First-principles data

We ran rSCAN on a free-standing 2D crystal of AsP and found that its valence band maximum below the vacuum level is 4.76 eV. We ran HSE03 on a free-standing 2D crystal of PbSb2Te4 and found that its valence band maximum below the vacuum level is 5.25 eV. We ran r²SCAN on a sheet of ZrCl2 and found that its valence band maximum below the vacuum level is 4.72 eV. When a free-standing 2D crystal of GeSb2Se2Te2 (uniaxial strain of +1.5% parallel to the shortest primitive vector) is calculated with PBEsol (remark: doubtful), the valence band maximum below the vacuum level is 5.65 eV. We ran PW91 on a free-standing 2D crystal of Sb2S3 (biaxially strained in plane by +1%) and found that its valence band maximum below the vacuum level is 6.02 eV. We ran PBE on a free-standing 2D crystal of MoTe2 (biaxially strained in plane by +0.5%) and found that its valence band maximum below the vacuum level is 4.85 eV. We ran PBE on a sheet of HgGeSe2 (remark: doubtful) and found that its valence band maximum below the vacuum level is 5.38 eV. We ran PBEsol on a free-standing 2D crystal of Zn2PI (remark: doubtful) and found that its valence band maximum below the vacuum level is 3.89 eV. We ran LDA on a free-standing 2D crystal of MgB2H8 and found that its valence band maximum below the vacuum level is 8.50 eV. We ran SCAN on a free-standing 2D crystal of SnI2 (fixed PbI2 cell) and found that its valence band maximum below the vacuum level is 6.12 eV. When a free-standing 2D crystal of NaBiCl4 (biaxially strained in plane by +2%) is calculated with PBEsol+D3, the valence band maximum below the vacuum level is 7.45 eV. When a free-standing 2D crystal of Al4TeSeS2 is calculated with PBEsol (remark: doubtful), the valence band maximum below the vacuum level is 5.28 eV. When a sheet of WMoS2Te2 (+2% biaxial strain in its plane) is calculated with PBEsol (remark: doubtful), the valence band maximum below the vacuum level is 5.09 eV. We ran HSE06 on a free-standing 2D crystal of WSeTe (remark: doubtful) and found that its valence band maximum below the vacuum level is 5.67 eV. We ran HSE06@PBE on a sheet of WMoSe4 (+1% biaxial strain in its plane) and found that its valence band maximum below the vacuum level is 5.40 eV. When a sheet of AsSbSe3 is calculated with PBEsol (remark: doubtful), the valence band maximum below the vacuum level is 5.26 eV.